First-principles data

compound, symmetry, case, method, remark, result
molybdenum mononitride, Pnma, "Ti in solid solution, rich limits from the elemental reference phases or the onset of spontaneous vacancy formation, neglecting secondary compound phases", optB86b-vdW on r²SCAN geometries, "the same calculation in r2SCAN missed its lab check; the perfect host can distort, which makes this less sure; this route is in doubt", "activation energy for Mo-vacancy-mediated diffusion at equilibrium under Mo-rich conditions, referenced to the most stable site 3.94 eV; equilibrium activation energy for diffusion by the Mo vacancy mechanism, relative to its most stable site (N-rich limit) 2.87 eV"
dimolybdenum nitride, I4₁/amd, "Ni in solid solution, rich limits from the elemental reference phases or the onset of spontaneous vacancy formation, neglecting secondary compound phases", DFT-r2SCAN, "this method missed its lab check; the host's order may not be its lowest; the perfect host can distort, which makes this less sure; may not be converged with the cell's size; this route is in doubt", "activation energy for Mo-vacancy-mediated diffusion at equilibrium under Mo-rich conditions, referenced to the most stable site 2.83 eV; equilibrium activation energy for diffusion by the Mo vacancy mechanism, relative to its most stable site (N-rich limit) 2.81 eV"
Mo2C, Pbcn, "dissolved Ru, rich limits set by the pure elements or spontaneous vacancies, ignoring other compounds", RPBE on r²SCAN geometries, the same calculation in r2SCAN missed its lab check; this route is in doubt, "activation energy for Mo-vacancy-mediated diffusion at equilibrium under Mo-rich conditions, referenced to the most stable site 4.73 eV; equilibrium activation energy for diffusion by the Mo vacancy mechanism, relative to its most stable site (C-rich limit) 4.46 eV"